First-principles data

crystal & symmetry & method & result \\
\hline
C29H33BNO2P & P1 & r2SCAN+rVV10 & effective mass of electrons 4.10 m0 \\
Zn$_{2}$NiTa$_{2}$O$_{8}$ & C2/c, monoclinic & r2SCAN+U shifted to the HSE06 gap & refractive index n (λ → ∞) 2.07; optical dielectric constant 4.27; n at 589 nm 2.11; long-wavelength birefringence 0.032; birefringence value (Δn) at λ = 589 nm 0.032; Abbe number (ν$_{d}$) 36 \\
Sr$_{3}$CuNb$_{2}$O$_{9}$ & C2/m, monoclinic & r²SCAN & first-neighbor distance r(Nb–O) 1.89 Å; first-neighbor distance r(Cu–O) 1.95 Å; first-neighbor distance r(Sr–O) 2.57 Å \\
NiRh$_{2}$Ir & I4/mmm, tetragonal & r²SCAN & plasma energy 4.77 eV; root-mean-square Fermi velocity 3.39 ×10⁵ m/s; resistivity–mean free path product (ρλ) 8.19 ×10⁻¹⁶ Ω m²; plasma frequency along the direction where it is lowest 3.76 eV; largest intraband plasma frequency 5.20 eV; product of resistivity and electron mean free path along the most favourable axis 7.13 ×10⁻¹⁶ Ω m² \\
HfZr$_{2}$NiCu$_{2}$In$_{3}$ & Amm2, orthorhombic & r²SCAN & shear modulus μ 66.1 GPa; modulus of elasticity 169 GPa; lateral contraction ratio ν 0.28; theoretical density 9.11 g cm⁻³; hydrostatic bulk modulus 128 GPa; A^U 0.84 \\
La2Ni2O5 & C2/c & r2SCAN+U & electron effective mass m$_{e}$* at 3° from a 1.6 m0; b-axis electron effective mass 1.8 m0; effective electron mass at 3° to the ab-plane normal 11 m0 \\
Ba$_{4}$Co$_{3}$NbO$_{12}$ & P1, triclinic & r2SCAN+U & occupation n_2p per O atom 5.1; occupied O 2p band centre relative to the VBM -2.43 eV \\
Zr3Cu & Imm2 & r²SCAN & resistivity × MFP, worst axis 20.4 ×10⁻¹⁶ Ω m² \\
Cs$_{2}$MnTaS$_{4}$ & Fddd, orthorhombic & r2SCAN+rVV10 & first-neighbor distance r(Ta–S) 2.32 Å; first-neighbor distance r(Mn–S) 2.38 Å; first-neighbor distance r(Cs–S) 3.56 Å \\
Er$_{3}$B$_{5}$O$_{12}$ & Pmna, orthorhombic & r²SCAN & first-neighbor distance r(B–O) 1.40 Å; first-neighbor distance r(Er–O) 2.17 Å \\
TlYGeSe$_{3}$ & P2$_{1}$/m, monoclinic & r2SCAN+rVV10 & atomic volume 28.7 Å³ per atom \\
CaNi$_{2}$Zn$_{5}$ & Immm, orthorhombic & r²SCAN & E$_{form}$ -0.19 eV per atom \\
Y$_{3}$Mg$_{2}$Pt$_{3}$In & Amm2, orthorhombic & r²SCAN & V$_{zz}$ at the Mg nucleus 0.85 ×10²¹ V/m²; asymmetry parameter of the electric field gradient at Mg 0.40; modulus of the magnesium nuclear quadrupole coupling e²Qq/h 4.07 MHz; frequency of the uppermost Mg NQR line 1.19 MHz; V$_{zz}$ at the In nucleus 3.40 ×10²¹ V/m²; asymmetry parameter of the electric field gradient at In 0.35 \\
HfRhPtAu & I-4m2, tetragonal & r²SCAN & electronic density of states N(E$_{F}$) with SO coupling 0.37 per eV per atom \\
scandium monocarbide & Pnma, orthorhombic & r²SCAN & elastic modulus c$_{44}$ 95.6 GPa; elastic modulus c$_{55}$ 101 GPa; elastic modulus c$_{66}$ 95.3 GPa \\
CeTcPH & P4/nmm & r²SCAN & calculated band gap 0.00 eV \\